First-principles data

HCl* on CO-precovered Rh(111), 7.9 CO nm⁻², 1.01 nm² of surface per periodic cell by rev-vdW-DF2 → net Bader charge on the adsorbate 0.12 e, work function change on adsorption -0.47 eV, highest harmonic wavenumber of the adsorbate 2102 cm-1
non-crystalline InGaZnO$_{4}$, Zn atom (bonded to 4 O; 3.85 Å from the defect) at an O vacancy holding one H (charge -1; as H on metal; the missing O was bonded to 2 In and 2 Zn; nearest metals In at 2.0 Å, Zn at 2.0 Å, In at 2.5 Å, Zn at 2.8 Å and Ga at 3.6 Å) by r2SCAN (remark: such values missed their lab check; a learned potential made the glass; it may ionize in a larger cell; metals trap two of the electrons, and in HSE06 such forms are almost never as stable as charge +1) → quadrupole coupling C_Q of ⁶⁷Zn 30.1 MHz, field-gradient asymmetry η 0.32
InP in F-43m, coherent twin boundary on (111), a rotation twin by r2SCAN → expansion normal to the fault 0.008 Å, step in an electron's potential energy across the fault (going towards the cation face) 0.015 eV
CH$_{2}$CHCHC* on N/Ti-terminated TiN(100) by r2SCAN+rVV10//rev-vdW-DF2 (remark: the same calculation in rev-vdW-DF2 missed its lab check) → formation energy (against CH4(g) and H2(g)) 5.85 eV
H interstitial in amorphous Ga-Zn-O (Ga:Zn = 1:5), independent structural model 1 with 150 atoms by r2SCAN + transition-state theory (remark: a learned potential made the glass; the activation energy is too high, to judge by measurements) → log10 of the defect's diffusivity in cm²/s (charge +1, at 100 °C) -18.4, log10 of the defect's diffusivity in cm²/s (charge +1, at 200 °C) -14.7, log10 of the defect's diffusivity in cm²/s (charge +1, at 300 °C) -12.2, log10 of the defect's diffusivity in cm²/s (charge +1, at 400 °C) -10.6
Ca-Ti co-doped wurtzite AlN with 8.33% Ca and 8.33% Ti on the cation sites, (0001)-oriented film at -3% biaxial strain, single Al$_{40}$Ca$_{4}$Ti$_{4}$N$_{48}$ special quasirandom structure by r2SCAN+rVV10 (remark: this method missed its lab check) → electromechanical coupling kt² 3.0 %
2H-tungsten disulfide in P6$_{3}$/mmc, Cr$_\text{W}$ defect, chemical potentials referenced to the elemental phases by rev-vdW-DF2 with HSE06 band edges (remark: not checked against measurements) → formation energy with Fermi level in mid gap 0.47 eV, most stable charge with Fermi level in mid gap 0.00 e
OH-terminated α-cristobalite SiO$_{2}$(101) with 4.9 single Si-OH groups per nm², band of the rock of CH3 bonded to Ga (3 modes per cell) at the reacting site after the step O-H* + GaMe3 → O-GaMe2* + CH4, cell covering 1.6 square nanometres by PBEsol (remark: not checked against measurements; the product may have lower forms) → infrared intensity (per cell, field normal to the surface) 54 km/mol